Computed values

1. low-density a-InGaZnO4 (ρ = 5.24 g/cm³), Zn atom (bonded to 3 O; 3.28 Å from the defect) at an O vacancy holding one H (charge -1; as H on metal; the missing O was bonded to 2 Ga and 1 Zn; nearest metals Ga at 2.0 Å, Ga at 2.2 Å, In at 2.6 Å, Zn at 2.6 Å and Ga at 3.3 Å): LAK on r²SCAN geometries (remark: such values missed their lab check; a learned potential made the glass; it may ionize in a larger cell; metals trap two of the electrons, and in HSE06 such forms are almost never as stable as charge +1) quadrupole coupling C_Q of ⁶⁷Zn 51.7 MHz
2. amorphous In-Ga-Zn oxide (In:Ga:Zn = 1:1:2), Zn atom (bonded to 4 O; 3.74 Å from the defect) at interstitial H (charge +1; as a hydroxyl; nearest metals In at 2.5 Å, In at 2.6 Å, Zn at 2.7 Å, In at 2.8 Å and Zn at 2.8 Å): HSE06 on r²SCAN geometries (remark: such values missed their lab check; a learned potential made the glass; the sign means little, as η is near 1) quadrupole coupling C_Q of ⁶⁷Zn 19.0 MHz
3. amorphous In-Zn-O with In:Zn = 1:3, Zn atom (bonded to 4 O; 3.77 Å from the defect) at an O vacancy (charge +2; the missing O was bonded to 1 In and 3 Zn; nearest metals Zn at 1.7 Å, In at 2.0 Å, Zn at 2.6 Å, Zn at 3.1 Å and Zn at 3.2 Å): HSE06 on r²SCAN geometries (remark: such values missed their lab check; a learned potential made the glass) quadrupole coupling C_Q of ⁶⁷Zn 20.4 MHz